Calculations on Ir$_{3}$CuAl$_{4}$ [Im$\bar{3}$m, No. 229] with r²SCAN yield a K$_{0}$ of 221 GPa.
Calculations on a H$_{i}$ center in ordered Mg$_{0.75}$Cd$_{0.25}$O [Cmmm, No. 65] with the study of a defect in DD-RSH-CAM (with r2SCAN's lattice and size correction) yield an interstitial H donor level below the CBM (DD-RSH-CAM) of 0.74 eV, a DD-RSH-CAM acceptor transition level of the defect relative to the valence band maximum of 4.81 eV, a depth of the deepest CTL from the closest band edge (DD-RSH-CAM functional) of 0.74 eV and an E$_{f}$(H_i⁺) at the VBM (DD-RSH-CAM, relative to H$_{2}$ gas) of -1.98 eV.
Calculations on a Na$_{2}$NbSi$_{4}$O$_{11}$(301) slab [I4/m, No. 87] with r²SCAN yield a surface energy γ of 1.21 J/m².
Calculations on CaPtSn [Pnma, No. 62] with r²SCAN yield a K$_{0}$ of 89 GPa.
With r²SCAN, we obtain for the (110) surface of MgZnSnIrSbO8 [P212121] (remark: may be polar) a surface energy γ of 1.14 J/m².
Calculations on V$_{5}$W$_{16}$MoSnSb [I4mm, No. 107] with r²SCAN yield a K$_{0}$ of 220 GPa.
Calculations on BaBi$_{2}$Te$_{2}$O$_{12}$ [P$\bar{3}$, No. 147] with G0W0 from r2SCAN yield a theoretical G₀W₀ gap of 3.40 eV.
Calculations on LaMgB5O10 [P21/c] with r²SCAN yield a magnetization M of 0.00 μB/atom.